compound & case & theory & remark & infrared intensity (per cell, summed over both in-plane directions) [km/mol] \\
\hline
Q³ α-cristobalite SiO$_{2}$(101) surface (4.9 SiOH nm⁻²) & band of the antisymmetric Ru-C stretch of CH bonded to two C and Ru (one mode per cell) at the reacting site after the step O-H* + Ru(EtCp)(dmpd) → O-Ru(EtCp)* + Hdmpd (dmpd = 2,4-dimethylpentadienyl), cell covering 1.6 square nanometres & PBEsol & not checked against measurements; the product may have lower forms; rough, from few k-points & 1.2 \\